First-principles data

When monoclinic SbAsTe3 in C2/m is calculated with r2SCAN+rVV10, the density is 6.12 g/cm³, the energy above competing phases is 16 meV/atom and the cohesive energy is 2.73 eV/atom.